Computed values

DFT-r2SCAN run on YScPtAg [P4mm] finished: nearest neighbours (Sc–Pt) = 2.83 Å, nearest neighbours (Sc–Ag) = 2.95 Å, nearest neighbours (Y–Pt) = 3.03 Å
DFT-r2SCAN run on TaV3C2As2 [P3m1] finished: nearest neighbours (V–C) = 2.09 Å, nearest neighbours (Ta–C) = 2.18 Å, nearest neighbours (V–As) = 2.53 Å
DFT-r2SCAN run on Y3PdCu2 [P4/mmm] finished: nearest neighbours (Y–Cu) = 3.00 Å, nearest neighbours (Y–Pd) = 3.02 Å
DFT-r2SCAN run on LaYCu4 [Immm] finished: nearest neighbours (Cu–Cu) = 2.45 Å, nearest neighbours (Y–Cu) = 3.04 Å, nearest neighbours (La–Cu) = 3.05 Å
r2SCAN+rVV10 run on CuSe2Br6 [P-1] finished: nearest neighbours (Se–Br) = 2.33 Å, nearest neighbours (Cu–Br) = 2.40 Å
r2SCAN+rVV10 run on Sr2CeInS5 [Cmc2_1] finished: nearest neighbours (In–S) = 2.41 Å, nearest neighbours (Ce–S) = 2.79 Å, nearest neighbours (Sr–S) = 3.04 Å
DFT-r2SCAN run on CsNaPuO3 [P21/m] finished: nearest neighbours (Pu–O) = 2.13 Å, nearest neighbours (Na–O) = 2.25 Å, nearest neighbours (Cs–O) = 2.86 Å
DFT-r2SCAN run on Gd4Ni13C4 [Cmmm] finished: nearest neighbours (C–C) = 1.36 Å, nearest neighbours (Ni–C) = 1.87 Å, nearest neighbours (Ni–Ni) = 2.40 Å, nearest neighbours (Gd–Ni) = 2.63 Å